Formula, Symmetry, Case, Theory, Calculated widest band gap in the vicinity of the Fermi level [eV], Calculated energy separation between the highest filled and lowest empty states [eV], net spin magnetic moment per cell [μB], Largest single-site spin moment (m_max) [μB]
NaTl2AlF6, "Fm-3m, no. 225", "mercury substituting for thallium, site fraction 1/8", HSE06, 2.831, 1.547, 1, 0.597
ScInAl6N8, "P3m1, no. 156", "neutral aluminum vacancy (site 3 of 6), 48-atom simulation cell", N12-SX, 0.771, 0.467, 3, 0.528